Calculated properties

Formula; Space group; Method; Remark; Energy of mixing ΔE_mix (reference states: Zn3SSe2 and Zn3STe2, both in space group Cc) [meV per atom]
Zn6S2Te3Se; P1; vdW-DF-cx; doubtful: it includes the strain energy of another functional's geometry; 6.856